DFT results

BaAu10Al2 [Fmmm] | r²SCAN | formation energy -0.37 eV per atom
SrCaMgZn [F-43m] | r²SCAN | formation energy -0.07 eV per atom
Na2NpPuCl8 [P2/m] | r2SCAN+rVV10 | formation energy -2.32 eV per atom
C7H6ClNS [P21/c] | r2SCAN+rVV10 | formation energy -0.06 eV per atom
Ca3Ga3Al [C2/m] | r²SCAN | formation energy -0.52 eV per atom
CoSn2V3(PO4)6 [P1] | r2SCAN+U | formation energy -2.32 eV per atom
Cu2Br3Cl [C2/m] | r2SCAN+rVV10 | formation energy -0.51 eV per atom
K2NbO3F [I4mm] | r²SCAN | formation energy -2.83 eV per atom
Ca2Pd3AuSb4 [P-4m2] | r²SCAN | formation energy -0.69 eV per atom
KPa2S3 [P63/mmc] | r²SCAN | formation energy -1.79 eV per atom
C11H13ClF3N3O4S3 [Cc] | r2SCAN+rVV10 | formation energy -0.43 eV per atom
BaSmCl5 [C2/c] | r2SCAN+rVV10 | formation energy -2.88 eV per atom
CaRuSn [P4/nmm] | r²SCAN | formation energy -0.45 eV per atom
YTiSi2O7 [C2] | r2SCAN+U | formation energy -3.38 eV per atom
Hf3AuIn2 [P4/mmm] | r²SCAN | formation energy -0.33 eV per atom
Rb3Mg2PuCl9 [P-3m1] | r2SCAN+rVV10 | formation energy -2.27 eV per atom
AuSiF6 [P-1] | r²SCAN | formation energy -2.45 eV per atom
Hf3Zr3MnBi2 [P-62m] | r²SCAN | formation energy -0.32 eV per atom
CsSmTiS4 [P21/m] | r2SCAN+rVV10 | formation energy -1.89 eV per atom
C8H12CuN6O6 [P-1] | r2SCAN+rVV10 | formation energy -0.26 eV per atom
Tm5Si3C [P63/mcm] | r²SCAN | formation energy -0.76 eV per atom
YTi2Co9 [R-3m] | r²SCAN | formation energy -0.14 eV per atom
Ca9Ge3N2 [P-3m1] | r²SCAN | formation energy -0.81 eV per atom
Sr2NiRhO6 [P21/c] | r2SCAN+U | formation energy -1.91 eV per atom